Compound & Case & Theory & Remark & Result \\
\hline
a-HfO2/1L-WSe2 heterostructure & added F atom (bonded to 1 Hf at 1.91 Å; 1.3 Å into the amorphous HfO2 from the interface) at an O dangling bond (backed by one Hf) with F in place of the O (charge 0; 1.3 Å into the amorphous HfO2 from the interface) in a stack & PBEsol ΔSCF on HSE06+D3(BJ) geometries & atoms' shifts narrowly missed their lab check; one small model of the interface & core-level F 1s binding energy (from the valence band maximum of monolayer WSe2, calibrated to one measured line) 683.62 eV \\
H–Si(100)(2×1) with one Si–H bond per dimer atom & F atom (bonded to Si of the surface; one of 2 alike) of reacted XeF2 (split into Xe (with no bond to the surface) and 2 × F (on Si)), coverage 0.85 per nm² & r2SCAN ΔSCF on r2SCAN+rVV10 geometries & its lab check passed, but had no case like this; other products may be lower & F 1s binding energy (referenced to the vacuum level of the adsorbate-free surface, calibrated to one measured line) 690.27 eV \\
dehydrated amorphous SiO2 with strained, exposed Si sites and 1.4 free OH/nm² & F atom (bonded to Hf, and to Si of the surface) of intact adsorbed HfF4, coverage 0.69 per nm² & HSE06 ΔSCF on r2SCAN+rVV10 geometries & its lab check passed, but had no case like this; one small patch, and a learned potential made the glass; the surface is metastable, as it has a lower form; partly dissociated, with a bond stretched by over 18%; at best metastable, as a reacted form is lower & F 1s binding energy (referenced to the vacuum level of the adsorbate-free surface, calibrated to one measured line) 692.75 eV \\
clean NiSi(010) slab (Miller indices referred to the Pnma cell with b shortest) & F atom (bonded to C; one of 6 alike) of intact adsorbed hexafluoroacetylacetone (enol), coverage 0.89 per nm² & RPBE ΔSCF on r2SCAN+rVV10 geometries & its lab check passed, but had no case like this; the thin slab distorts; the surface is metastable, as it has a lower form & Fermi-referenced F 1s XPS binding energy calibrated to a single measured peak 687.72 eV \\
hydroxylated α-Al2O3(0001), with 15.3 bridging OH per nm² & F atom (bonded to Al; one of 3 alike) of intact adsorbed AlF3, coverage 0.73 per nm² & HSE06 ΔSCF on r2SCAN+rVV10 geometries & its lab check passed, but had no case like this & F 1s binding energy (referenced to the vacuum level of the adsorbate-free surface, calibrated to one measured line) 689.91 eV \\
amorphous HfO2 surface with OH at an areal density of 6.7 nm⁻² & F atom (bonded to Hf of the surface) of reacted ClF3 (split into ClF (with no bond to the surface) and 2 × F (on Hf)), coverage 0.84 per nm² & PBEsol ΔSCF on r2SCAN+rVV10 geometries & its lab check passed, but had no case like this; one small patch, and a learned potential made the glass; other products may be lower & F 1s binding energy (referenced to the vacuum level of the adsorbate-free surface, calibrated to one measured line) 688.30 eV \\
amorphous Si3N4 with 4.3 NH2 and 4.3 NH per nm² & F atom (bonded to Si of the surface; F-surface Si 1.61 Å) of reacted XeF2 (split into Xe (with no bond to the surface) and 2 × F (on Si)), coverage 0.86 per nm² & r2SCAN ΔSCF on r2SCAN+rVV10 geometries & its lab check passed, but had no case like this; one small patch, and a learned potential made the glass; the surface is metastable, as it has a lower form; other products may be lower & F 1s binding energy (referenced to the vacuum level of the adsorbate-free surface, calibrated to one measured line) 690.38 eV \\
fluorinated bixbyite In2O3(111), with 10.1 F per nm² & surface F atom (bonded to 2 In; 0.5 Å below the surface's top heavy atom; one of 9 alike) & r2SCAN ΔSCF on r2SCAN+rVV10 geometries & its lab check passed, but had no case like this; one of several forms of this termination & F 1s core-electron binding energy (CEBE) relative to vacuum after calibration to a single measured line 690.28 eV \\